Calculated properties

| formula | space group | system | functional | result |
|---|---|---|---|---|
| tetragonal Ti2Ir2Co2ZnGa | No. 115 | substitutional Al on the Zn site (Al(Zn)), sublattice concentration 1/4 | DFT-PBEsol | D(E) averaged from about 0.4 eV below to about 0.4 eV above EF 0.467 states/eV per atom; spin polarisation near the Fermi level 43.02 %; total spin magnetic moment of the cell 5.055 μ_B; maximum local spin moment 0.692 μ_B |
| wurtzite BP | - | substitutional Co on the B site (Co(B)), sublattice concentration 1/24 | DFT-PBEsol | ΔE_sub 2.4 eV |